CuSn3O4 (P4mm, tetragonal), aluminum at the tin position (Al_Sn) (site 1 of 3), 16.7% Al-doped by DFT (LDA) → average DOS within approximately ±0.4 eV of the Fermi level 0.128 states/eV per atom
Bi, (11-20)-oriented film, around 9 angstroms thick, outermost bismuth swapped out for indium by DFT-PBEsol → average distance from each atom to its closest neighbor 3.080 Å, thickness d from the bottommost to the topmost atom 6.446 Å, nearest-neighbour separation between a substitutional atom and the host film 3.127 Å
InGaSe2 (P-3m1, trigonal) by PBE+D3(BJ) → elastic modulus C13 10.95 GPa, elastic modulus C33 36.15 GPa, elastic modulus C44 8.95 GPa
Hf3TiN4 (Pm-3m, cubic), zirconium at the titanium position (Zr_Ti), 1 in every 4 substituted by DFT-PBE (remark: doubtful: it includes the strain energy of another functional's geometry) → energy of substitution -0.11 eV
Cu2Sb-type MnAlGe (P4/nmm, tetragonal), neutral manganese-site vacancy (V_Mn), 24 atoms/cell by DFT (LDA) → average DOS within approximately ±0.4 eV of the Fermi level 0.484 states/eV per atom, DOS spin polarization near EF -19.11 %, net μ_spin per cell 13.71 Bohr magnetons, largest local magnetic moment (spin contribution) 2.451 Bohr magnetons
W3S5Te (Cm) by PBE+D3(BJ) → E_f -0.80 eV/atom
SnSb2Se2Te2 (R3m, rhombohedral), two-dimensional (2D) nanosheet, layer number N = 1 by rVV10 (remark: doubtful) → IP 5.27 eV
InGaAl3B3N8 (Pm) by DFT-PBEsol → mean clamped-ion dielectric constant 5.546, n_avg (long-wavelength limit, mean over directions) 2.355
GaN, sulfur at the nitrogen position (S_N), 1 in every 18 substituted by DFT-PBE → a 3.265 Å, unit cell dimension c 5.336 Å, average bond length at the dopant site (4 nearest neighbors) 2.302 Å, volumetric strain based on volume per atom 4.458 %
1T-ZrTe2, antimony at the tellurium position (Sb_Te), 1 in every 18 substituted by DFT (LDA) (remark: doubtful: it includes the strain energy of another functional's geometry) → energy of substitution 1.10 eV
(100)-oriented HfTiGe2Si2 surface (C2, monoclinic), slab thickness = 8.8 Å by RPBE (remark: doubtful: it includes the strain energy of another functional's geometry) → surface energy γ 1.37 J/m^2
MgSiO3 (Ibam, orthorhombic) by PBE+D3(BJ) (remark: doubtful: it includes the strain energy of another functional's geometry) → E_f -2.67 eV/atom; vs measured: MgSiO3 (enstatite, Pbca): formation enthalpy -1548.9 kJ/mol (298 K)
(11-20)-oriented SbAs surface (R3m, rhombohedral), slab thickness = 10.1 Å by MACE-MPA-0 (machine-learned potential) → surface energy γ 0.48 J/m^2
YCBr (C2/m, monoclinic), neutral native carbon interstitial (C_i), 24-site supercell, all Δμ = 0 relative to the elemental phases by vdW-DF-cx (remark: doubtful: it includes the strain energy of another functional's geometry) → formation enthalpy 2.11 eV
(10-11)-oriented Ge2Sn surface (P-3m1, trigonal), H-terminated 3.5 Å slab by DFT-PBE → electron affinity (EA) 4.36 eV
CdMgS2 (P3m1), (11-20) surface, 8.2 Å film by PET-OMAD-S (machine-learned potential) → surface energy γ 0.47 J/m^2